Calculations on an In atom (bonded to 6 O; 3.56 Å from the defect) at interstitial H (charge +1; as a hydroxyl; nearest metals Ga at 2.6 Å, In at 2.7 Å, In at 2.7 Å, Ga at 3.0 Å and Zn at 3.4 Å) in glassy InGaZnO₄ with DFT (r2SCAN) (remark: not checked against measurements; a learned potential made the glass; includes a lasting rearrangement of the glass; without the cell's charged background, about 0.2 eV higher per unit of positive charge; with the core hole its sign may differ) yield an In 1s XPS binding energy shift (initial-state approximation) referenced to the mean of all In sites in the defect-free film of -0.56 eV and an initial-state In 1s core-level binding energy shift relative to the same atom in the defect-free structure of -0.17 eV.

Calculations on an In atom (bonded to 6 O; 3.52 Å from the defect) at an O vacancy (charge +2; the missing O was bonded to 1 In and 2 Ga; nearest metals Ga at 2.1 Å, In at 2.3 Å, Ga at 2.4 Å, Ga at 3.0 Å and In at 3.5 Å) in a-In-Ga-O (cation ratio In:Ga = 1:1) with DFT (r2SCAN) (remark: not checked against measurements; a learned potential made the glass; without the cell's charged background, about 0.2 eV higher per unit of positive charge; with the core hole its sign may differ) yield an In 1s XPS binding energy shift (initial-state approximation) referenced to the mean of all In sites in the defect-free film of -0.15 eV and an initial-state In 1s core-level binding energy shift relative to the same atom in the defect-free structure of 0.12 eV.

Calculations on an In atom (bonded to 5 O; 3.74 Å from the defect) at interstitial H (charge -1; as a hydroxyl; nearest metals In at 2.5 Å, In at 2.6 Å, In at 2.8 Å, In at 2.9 Å and In at 3.0 Å) in amorphous In2O3 with DFT (r2SCAN) (remark: not checked against measurements; a learned potential made the glass; it may ionize in a larger cell; metals trap two of the electrons, and in HSE06 such forms are almost never as stable as charge +1; includes a lasting rearrangement of the glass; without the cell's charged background, about 0.2 eV higher per unit of positive charge; with the core hole its sign may differ) yield an In 1s XPS binding energy shift (initial-state approximation) referenced to the mean of all In sites in the defect-free film of -0.01 eV and an initial-state In 1s core-level binding energy shift relative to the same atom in the defect-free structure of 0.20 eV.

Calculations on an In atom (bonded to 5 O; 3.85 Å from the defect) at an O vacancy holding two H (charge +2; as one H on metal and a hydroxyl; the missing O was bonded to 1 In and 2 Zn; nearest metals Zn at 1.7 Å, In at 2.1 Å, Zn at 2.5 Å, In at 3.4 Å and In at 3.5 Å) in a-In-Zn-O (cation ratio In:Zn = 2:1) with DFT (r2SCAN) (remark: not checked against measurements; a learned potential made the glass; without the cell's charged background, about 0.2 eV higher per unit of positive charge; with the core hole its sign may differ) yield an In 1s XPS binding energy shift (initial-state approximation) referenced to the mean of all In sites in the defect-free film of 0.20 eV and an initial-state In 1s core-level binding energy shift relative to the same atom in the defect-free structure of 0.02 eV.